Crystal & System & Theory & Remark & Result \\
\hline
clean Si$_{0.75}$Ge$_{0.25}$(001)-(2×1) at the in-plane lattice constant of Si (−1.0% strain) & reaction SiH2Cl2(g) → SiHCl2* + H* (dissociative adsorption) at the two atoms of one dimer (bare Ge and bare Ge), surface supercell of 2.36 nm² & r2SCAN+rVV10 & one random arrangement of the alloy & ZPE contribution to the surface reaction barrier E$_{a}$, referenced to the adsorbed reactant -0.04 eV; zero-point energy correction to the transition-state energy relative to the separated reactants -0.02 eV; zero-point vibrational energy (ZPVE) correction to the adsorption energy of the reactant before it reacts 0.01 eV; ΔZPE of reaction (separated reactants → product) 0.01 eV \\
bare anatase TiO2(101) & ligand transfer O* + Hacac → O-H* + acac*, which hands acac to a top Ti atom (originally bonded to 5 O), 1.55 nm² cell & r2SCAN+rVV10 & - & zero-point energy contribution to the activation energy from the adsorbed state -0.14 eV; zero-point energy correction to the transition-state energy, relative to the separated reactants -0.13 eV; ΔZPE_ads (before reaction) 0 eV; ΔZPE of reaction (separated reactants → product) -0.02 eV \\
Si(100)-(2×1):Br with one Br on each dimer atom & etch step (*Si)2(*SiBr)SiBr + Br2(g) → (*Si)2SiBr2 + *SiBr2 (Br2 breaking the Si-Si dimer bond), cell area 1.18 nm² & r2SCAN+rVV10 & - & zero-point energy contribution to the activation energy from the adsorbed state -0.01 eV; zero-point energy correction to the transition-state energy, relative to the separated reactants 0.00 eV; ΔZPE_ads (before reaction) 0.01 eV \\
fluorinated (-111) facet of m-ZrO$_{2}$ carrying 18.0 F per square nanometre & ligand transfer F* + SiCl2(CH3)2 → Cl* + SiFCl(CH3)2, which hands Cl to a top Zr atom (originally bonded to 5 F and 3 O), cell area 1.33 nm² & r2SCAN+rVV10 & the starting site has a lower form; the surface is metastable, as it has a lower form & zero-point energy contribution to the activation energy from the adsorbed state 0.01 eV; zero-point energy correction to the transition-state energy, relative to the separated reactants 0.03 eV; ΔZPE_ads (before reaction) 0.02 eV \\
Cl-covered Si(001)-2×1, with one P atom just under the site & reaction SiH4(g) + Cl* → H* + SiH3Cl(g) (exchange with a surface group; the two bonds swap partners) at a surface Si atom, 2.36 nm² cell & r2SCAN+rVV10 & - & ZPE contribution to the surface reaction barrier E$_{a}$, referenced to the adsorbed reactant 0.00 eV; zero-point energy correction to the transition-state energy relative to the separated reactants 0.04 eV; zero-point vibrational energy (ZPVE) correction to the adsorption energy of the reactant before it reacts 0.03 eV; zero-point correction to ΔE$_{rxn}$, from the separated reactants to the separated products 0.04 eV \\
silanol-terminated SiO$_{2}$(101) in the α-cristobalite structure, α$_{OH}$ = 4.9 OH/nm² (single silanols only) & reaction Zn-O-H* + HfCl4 → Zn-O-HfCl3* + HCl (next cycle's ligand exchange; following O-H* + ZnMe2 → O-ZnMe* + CH4 and then O-ZnMe* + H2O → O-Zn(OH)* + CH4; the grafted Zn is bonded to one O and one OH of the surface), surface supercell of 1.63 nm² & r2SCAN+rVV10 & - & ZPE contribution to the surface reaction barrier E$_{a}$, referenced to the adsorbed reactant -0.14 eV; zero-point energy correction to the transition-state energy relative to the separated reactants -0.12 eV; zero-point vibrational energy (ZPVE) correction to the adsorption energy of the reactant before it reacts 0.03 eV; zero-point correction to ΔE$_{rxn}$, from the separated reactants to the separated products -0.12 eV \\
AlN(0001), with NH2 on three in four of the top Al atoms and NH3 on the rest & etch step *Al + *NH2 + HF(g) → *Al-F + NH3(g) (HF turning NH2 into NH3), 1.00 nm² cell & r2SCAN+rVV10 & the polar slab has an unscreened field; the saddle covers only a later part of the step & zero-point correction to the activation barrier (from the start of the path) 0.04 eV; ZPE correction to the transition-state energy relative to the separated reactants 0.16 eV \\
amorphous InGaZnO$_{4}$ with 6.9 OH/nm² & reaction O-Ga(NMe2)2* + H2O → O-Ga(NMe2)(OH)* + HNMe2 (co-reactant's ligand exchange; following O-H* + Ga(NMe2)3 → O-Ga(NMe2)2* + HNMe2; the grafted Ga is bonded to one O and one OH of the surface), surface supercell of 1.16 nm² & r2SCAN+rVV10 & one patch of a glass that a learned potential made & ZPE contribution to the surface reaction barrier E$_{a}$, referenced to the adsorbed reactant -0.11 eV; zero-point energy correction to the transition-state energy relative to the separated reactants -0.01 eV; zero-point vibrational energy (ZPVE) correction to the adsorption energy of the reactant before it reacts 0.10 eV; zero-point correction to ΔE$_{rxn}$, from the separated reactants to the separated products 0.06 eV \\
Cl-terminated Si$_{0.5}$Ge$_{0.5}$(001)-(2×1), pseudomorphically strained to Si (−2.0%) & reaction H(g) + Cl* → HCl(g) (abstraction by a radical) at a surface Si atom, surface supercell of 2.36 nm² & r2SCAN+rVV10 & one random arrangement of the alloy & ZPE contribution to the surface reaction barrier E$_{a}$, referenced to the adsorbed reactant 0.00 eV; zero-point energy correction to the transition-state energy relative to the separated reactants 0.02 eV; zero-point vibrational energy (ZPVE) correction to the adsorption energy of the reactant before it reacts 0.02 eV; zero-point correction to ΔE$_{rxn}$, from the separated reactants to the separated products 0.14 eV \\
Al(111) with 0.9 F per nm² on its terrace & etch step *AlF + *F → AlF2(g) (the Al is an adatom, and takes F from the terrace), 1.10 nm² cell & r2SCAN+rVV10 & the saddle may be that of another motion & ZPE correction to E$_{a}$, referenced to the start of the path -0.01 eV \\
fluorinated α-Al$_{2}$O$_{3}$(0001) with 15.3 F/nm² & ligand transfer F* + SiCl4 → Cl* + SiFCl3, which hands Cl to a top Al atom (originally bonded to 3 O and 3 F), cell area 1.37 nm² & r2SCAN+rVV10 & - & zero-point energy contribution to the activation energy from the adsorbed state -0.01 eV; zero-point energy correction to the transition-state energy, relative to the separated reactants 0.00 eV; ΔZPE_ads (before reaction) 0.01 eV \\
H-covered Ge(111) with one adatom bound to each topmost Ge & etch step (*Ge)3GeH + H2O(g) → (*Ge)3Ge(OH) + H2(g) (H2O replacing H), in-plane cell area of 1.25 nm² & r2SCAN+rVV10 & - & zero-point contribution to the activation barrier measured from the adsorbed reactant -0.10 eV; ZPE correction to the transition-state energy relative to the separated reactants -0.07 eV; zero-point vibrational energy (ZPVE) correction to the pre-reaction adsorption energy 0.02 eV; change in zero-point energy from isolated reactants to isolated products -0.15 eV \\
β-Si3N4(0001) with 6.0 NH2 and 6.0 NH per nm² & reaction N-H* + GaEt3 → N-GaEt2* + C2H6 (first ligand exchange), 1.50 nm² cell & r2SCAN+rVV10 & - & ZPE contribution to the surface reaction barrier E$_{a}$, referenced to the adsorbed reactant -0.13 eV; zero-point energy correction to the transition-state energy relative to the separated reactants -0.07 eV; zero-point vibrational energy (ZPVE) correction to the adsorption energy of the reactant before it reacts 0.06 eV; zero-point correction to ΔE$_{rxn}$, from the separated reactants to the separated products 0.01 eV \\
H-covered GaP(001)-2×2 & reaction InCH3(g) + H* → InH(CH3)* (insertion in a surface bond) at a surface P atom, one H on each dimer, 1.18 nm² cell & r2SCAN+rVV10 & - & ZPE contribution to the surface reaction barrier E$_{a}$, referenced to the adsorbed reactant -0.08 eV; zero-point energy correction to the transition-state energy relative to the separated reactants -0.05 eV; zero-point vibrational energy (ZPVE) correction to the adsorption energy of the reactant before it reacts 0.03 eV; ΔZPE of reaction (separated reactants → product) 0.01 eV \\
amorphous HfO$_{2}$ with 6.7 F/nm² & ligand transfer F* + SnCl4 → Cl* + SnFCl3, which hands Cl to a top Hf atom (originally bonded to 5 F and 1 O), cell area 1.19 nm² & r2SCAN+rVV10 & one patch of a glass that a learned potential made; the surface is metastable, as it has a lower form & zero-point energy contribution to the activation energy from the adsorbed state 0.00 eV; zero-point energy correction to the transition-state energy, relative to the separated reactants 0.03 eV; ΔZPE_ads (before reaction) 0.03 eV; change in zero-point energy from the separated reactants to the separated products 0.00 eV \\
H-covered Ge(001)-2×1 & reaction Sn (second layer) + Ge (top layer) → Sn (top layer) + Ge (second layer) (direct exchange between the top two layers; the two bonded atoms swap places directly, with no adatom or vacancy to help), 2.56 nm² cell & r2SCAN+rVV10 & - & ZPE correction to E$_{a}$ -0.10 eV; zero-point vibrational contribution to the energy of reaction -0.02 eV \\
bare NiSi(010), in the setting Pnma, whose b is the shortest axis & etch step CHF3(g) → CHF2 (on 1 Si) + F (on 1 Si) (CHF3 breaking its C-F bond), 1.13 nm² cell & r2SCAN+rVV10 & a structure isn't fully relaxed; the surface is metastable, as it has a lower form & zero-point energy contribution to the activation energy from the adsorbed state -0.07 eV; zero-point energy correction to the transition-state energy, relative to the separated reactants -0.06 eV \\
In$_{2}$O$_{3}$ (bixbyite), (111) surface, no adsorbates & ligand transfer O* + NbCl5 → O-NbCl4* + Cl*, which hands Cl to a top In atom (originally bonded to 5 O), cell area 1.78 nm² & r2SCAN+rVV10 & - & zero-point energy contribution to the activation energy from the adsorbed state 0.01 eV; zero-point energy correction to the transition-state energy, relative to the separated reactants 0.03 eV; ΔZPE_ads (before reaction) 0.02 eV \\
NiAl(110) at a terrace Br density of 4.3 per nm² & etch step *AlBr + *Br → AlBr2(g) (the Al is an adatom, and takes Br from the terrace), cell area 0.92 nm² & r2SCAN+rVV10 & - & ZPVE correction to the reaction barrier -0.01 eV \\
InP(110) surface without adsorbates & reaction SiMe3(NMe2) → SiMe3* + NMe2* (dissociative adsorption), surface supercell of 1.47 nm² & r2SCAN+rVV10 & - & ZPE contribution to the surface reaction barrier E$_{a}$, referenced to the adsorbed reactant -0.03 eV; zero-point energy correction to the transition-state energy relative to the separated reactants -0.02 eV; zero-point vibrational energy (ZPVE) correction to the adsorption energy of the reactant before it reacts 0.00 eV; ΔZPE of reaction (separated reactants → product) -0.01 eV \\
otherwise clean GaAs(001)-β2(2×4) & reaction Cl* + H* → HCl(g) (recombinative desorption) at a threefold atom at the trench's edge and the dimer atom that it bears (Ga-Cl and As-H), 2.55 nm² cell & r2SCAN+rVV10 & - & ZPE correction to E$_{a}$ -0.10 eV; ΔZPE of reaction (to separated products) -0.06 eV \\
clean Ti(0001) & reaction MoO2Cl2 → MoO2Cl* + Cl* (dissociative adsorption), surface supercell of 1.19 nm² & r2SCAN+rVV10 & other bonds change too; r2SCAN+rVV10's magnetism here may be an artefact; the saddle covers only a later part of the step & ZPE(TS) − ZPE(initial state of the path) -0.01 eV; zero-point energy correction to the transition-state energy relative to the separated reactants 0.01 eV \\
H-terminated Si(001)-(2×1) apart from the reaction site, with one subsurface Sn atom directly below the reaction site & reaction Cl* + H* → HCl(g) (recombinative desorption) at neighbouring atoms of two dimers in one row (Si-Cl and Si-H), surface supercell of 2.36 nm² & r2SCAN+rVV10 & - & ZPE correction to E$_{a}$ -0.09 eV; ΔZPE of reaction (to separated products) -0.08 eV \\
ScF$_{3}$(100) at its fivefold site & ligand transfer F* + BCl3 → Cl* + BFCl2, which hands Cl to a top Sc atom (originally bonded to 5 F), cell area 1.62 nm² & r2SCAN+rVV10 & - & zero-point energy contribution to the activation energy from the adsorbed state -0.01 eV; ΔZPE_ads (before reaction) 0.04 eV; change in zero-point energy from the separated reactants to the separated products 0.02 eV \\
Cu(111) with 1.1 Br per nm² on its terrace & etch step *CuBr + *Br → CuBr2(g) (the Cu is an adatom, and takes Br from the terrace), 0.88 nm² cell & r2SCAN+rVV10 & - & ZPVE correction to the reaction barrier -0.01 eV \\
4H-SiC(0001), with one OH on each top Si atom & etch step (*C)3Si(OH) + HCl(g) → (*C)3SiCl + H2O(g) (HCl replacing OH), 0.98 nm² cell & r2SCAN+rVV10 & on the hexagonally stacked one of this polytype's two terraces; the saddle may be that of another motion & zero-point contribution to the activation barrier measured from the adsorbed reactant 0.04 eV; ZPE correction to the transition-state energy relative to the separated reactants 0.10 eV \\
amorphous Ta$_{2}$O$_{5}$ with a surface OH density of 4.7 nm⁻² & etch step *Ta + *OH + HF(g) → *Ta-F + H2O(g) (HF turning OH into H2O), at a site with one Ta that starts bonded to O at 1.88, O at 1.93, O at 1.98, O at 2.01, O at 2.02 and O at 2.14 Å, 1.27 nm² cell & r2SCAN+rVV10 & one patch of a glass that a learned potential made; the saddle covers only a later part of the step; the surface is metastable, as it has a lower form & zero-point contribution to the activation barrier measured from the adsorbed reactant 0.00 eV; ZPE correction to the transition-state energy relative to the separated reactants 0.07 eV \\
clean (111)-oriented CoSi$_{2}$ surface terminating in a silicon–cobalt–silicon triple layer & etch step CCl4(g) → CCl3 (near the surface, with no covalent bond to it) + Cl (on 1 Co and 1 Si) (CCl4 breaking its C-Cl bond), cell area 1.10 nm² & r2SCAN+rVV10 & - & zero-point energy contribution to the activation energy from the adsorbed state -0.01 eV; zero-point energy correction to the transition-state energy, relative to the separated reactants 0.00 eV; ΔZPE_ads (before reaction) 0.01 eV \\
otherwise bare Si(001)-2×1 surface with a full top layer of Ge atoms & reaction Sn (adatom) + Ge (top layer) → Sn (top layer) + Ge (adatom) (an adatom's exchange into the top layer), surface supercell of 2.36 nm² & r2SCAN+rVV10 & its electronic state is in doubt & ZPE correction to E$_{a}$ -0.02 eV \\
clean Si(001)-2×1 & reaction Si2H6(g) → Si2H5* + H* (dissociative adsorption; Si2H5 goes to the Ga atom and H to the Si atom) at the two atoms of one dimer (bare Si and bare Ga), 2.36 nm² cell & r2SCAN+rVV10 & - & ZPE contribution to the surface reaction barrier E$_{a}$, referenced to the adsorbed reactant -0.01 eV; zero-point energy correction to the transition-state energy relative to the separated reactants -0.01 eV; zero-point vibrational energy (ZPVE) correction to the adsorption energy of the reactant before it reacts 0.00 eV \\
Ag(111) with a terrace Cl coverage of 3.5 nm⁻² & etch step *AgCl + *Cl → AgCl2(g) (the Ag is an adatom, and takes Cl from the terrace), cell area 1.15 nm² & r2SCAN+rVV10 & - & ZPVE correction to the reaction barrier 0.00 eV \\
Re(0001) with a terrace Br coverage of 3.8 nm⁻² & etch step *ReBr + *Br → ReBr2(g) (the Re is an adatom, and takes Br from the terrace), cell area 1.05 nm² & r2SCAN+rVV10 & - & ZPVE correction to the reaction barrier -0.01 eV \\